Simulation summary

Q: What does DFT-LDA give for ZrTiTe₄ (No. 10) (-1.2% equibiaxial strain in (100))?
A: The E(ε) − E(0) is 2.638 meV atom⁻¹ and the average in-plane normal stress (+ tensile, − compressive) is -1.254 GPa.

Q: What does MEAM (force field) give for AlN (No. 225) (-0.5% equibiaxial strain in (111))?
A: The E(ε) − E(0) is 0.961 meV atom⁻¹ and the average in-plane normal stress (+ tensile, − compressive) is -3.646 GPa.

Q: What does DFT-LDA give for InVO4 (Cmcm) (-1.5% biaxial strain in the (100) plane)?
A: The E(ε) − E(0) is 2.125 meV atom⁻¹ and the average in-plane normal stress (+ tensile, − compressive) is -1.699 GPa.

Task: estimate the vdW-DF-cx result for Ba4PBiO (I4mm) (+2.25% shear strain between [100] and [001]).
Answer: E(ε) − E(0) 0.836 meV atom⁻¹ and shear stress σs 0.349 GPa

Task: estimate the GFN1-xTB (tight binding) result for InGa₂BAs₄ (No. 160) (-2.4% biaxial strain parallel to (0001), zero out-of-plane strain).
Answer: E(ε) − E(0) 12.62 meV atom⁻¹ and average in-plane normal stress (+ tensile, − compressive) -4.188 GPa

Q: What does PET-OMat-S (machine-learned potential) give for Cd4SSe3 (Pm) (+1.6% biaxial strain in the (001) plane)?
A: The E(ε) − E(0) is 3.255 meV atom⁻¹ and the average in-plane normal stress (+ tensile, − compressive) is 1.104 GPa.

Task: estimate the OFR2 result for alpha-B (R-3m) (+1.2% biaxial strain in the (0001) plane).
Answer: E(ε) − E(0) 3.251 meV atom⁻¹ and average in-plane normal stress (+ tensile, − compressive) 6.208 GPa

Task: estimate the DFT (PBEsol) result for Nb₃CuAu₂Zn₆ (No. 65) (uniaxially strained by -3.6% along [010], zero transverse strain) (remark: doubtful).
Answer: E(ε) − E(0) 12.57 meV atom⁻¹

Q: What does MS-B86bl give for cotunnite HfO₂ (+1.2% equibiaxial strain in (001))?
A: The E(ε) − E(0) is 3.364 meV atom⁻¹ and the average in-plane normal stress (+ tensile, − compressive) is 4.784 GPa.

Task: estimate the DFT (PBEsol) result for In₂Al₂P₃Sb (No. 160) (-1% equibiaxial strain in (112̄0)).
Answer: E(ε) − E(0) 2.064 meV atom⁻¹ and average in-plane normal stress (+ tensile, − compressive) -1.332 GPa

Q: What does r2SCAN+D3(BJ) give for WMo2S2Se4 (Cm) (+1.2% uniaxial strain along [010])?
A: The E(ε) − E(0) is 1.630 meV atom⁻¹ and the σ (uniaxial, tension positive) is 2.188 GPa.

Q: What does DFT (r2SCAN) give for AlNbO4 (Pnc2) (+1.6% uniaxial strain along [100])?
A: The E(ε) − E(0) is 2.629 meV atom⁻¹ and the σ (uniaxial, tension positive) is 5.227 GPa.

Q: What does DFT (r2SCAN) give for α-Ge₃N₄ (+3.6% equibiaxial strain in (112̄0))?
A: The E(ε) − E(0) is 34.68 meV atom⁻¹ and the average in-plane normal stress (+ tensile, − compressive) is 12.09 GPa.

Task: estimate the DFT (PBEsol) result for 2H-AgAlO₂ ([112̄0], [0001] shear strain component = +3.38%).
Answer: E(ε) − E(0) 0.776 meV atom⁻¹ and shear stress σs 0.667 GPa

Q: What does MACE-MPA-0 (machine-learned potential) give for InGaS₂ (No. 11) (+1.6% equibiaxial strain in (010))?
A: The E(ε) − E(0) is 1.159 meV atom⁻¹ and the average in-plane normal stress (+ tensile, − compressive) is 0.376 GPa.

Q: What does DFT (PBEsol) give for tetragonal SiS₂ (-1.6% equibiaxial strain in (001))?
A: The E(ε) − E(0) is 0.870 meV atom⁻¹ and the average in-plane normal stress (+ tensile, − compressive) is -0.345 GPa.